Calculated properties

r2SCAN run on Ca2Ag3GaAl4 in P-4m2 finished: ρ × λ (worst axis) = 18.3 ×10⁻¹⁶ Ω m²
r2SCAN run on Zr4RhZn3 in P4/mmm, no. 123 finished: ρ × λ (worst axis) = 28.8 ×10⁻¹⁶ Ω m²
r2SCAN run on Ca3Ce2UN6 in C2/m, no. 12 finished: ρ × λ (worst axis) = 132 ×10⁻¹⁶ Ω m², transport spin polarization = 100 %
r2SCAN run on WMo5 in Cmmm finished: ρ × λ (worst axis) = 7.63 ×10⁻¹⁶ Ω m²
r2SCAN run on Sc8PTe3S3 in R-3m, no. 166 finished: ρ × λ (worst axis) = 149 ×10⁻¹⁶ Ω m²
r2SCAN run on Sc6Mg5Sn in Cmmm, no. 65 finished: ρ × λ (worst axis) = 31.5 ×10⁻¹⁶ Ω m²
r2SCAN run on UFeAl in Amm2 finished: ρ × λ (worst axis) = 27.5 ×10⁻¹⁶ Ω m², transport spin polarization = -64 %
r2SCAN run on Na2Tl2IrO6 in C2/m, no. 12 finished: ρ × λ (worst axis) = 621 ×10⁻¹⁶ Ω m², transport spin polarization = -100 %
r2SCAN run on Sr2PtCu3As4 in P-4m2, no. 115 finished: ρ × λ (worst axis) = 31.1 ×10⁻¹⁶ Ω m²
r2SCAN run on Mg5InGa in P4/mmm, no. 123 finished: ρ × λ (worst axis) = 14.4 ×10⁻¹⁶ Ω m²
r2SCAN run on AgZn3Al in Cm, no. 8 finished: ρ × λ (worst axis) = 12.3 ×10⁻¹⁶ Ω m²
r2SCAN run on HfPSe in Immm finished: ρ × λ (worst axis) = 248 ×10⁻¹⁶ Ω m²